First-principles data

LDA predicts that Se [C2/m] (remark: doubtful: it includes the strain energy of another functional's geometry) has an energy relative to the P3121 structure of 73.01 meV/atom.

PET-OMAD-S (machine-learned potential) predicts that high quartz (SiO₂) has an energy relative to the P3121 structure of 8.83 meV/atom.